Simulation summary

With r²SCAN+rVV10, we obtain for W_4/α-cristobalite SiO2(101), Cl coverage 4.9 per nm² (lowest-energy non-flat-lying structure) (remark: may include a change of the surface itself) a smallest W-W separation within the cluster of 2.26 Å, a distance to the nearest surface O atom of 2.21 Å, a Bader net charge on the supported cluster (positive = electron-deficient) of 0.86 e, a net spin magnetisation of the cluster by Hirshfeld partitioning of 0.1 μB and a metal–support adhesion energy of the whole cluster, with the free cluster held in its adsorbed shape (positive if bound) of 2.40 eV.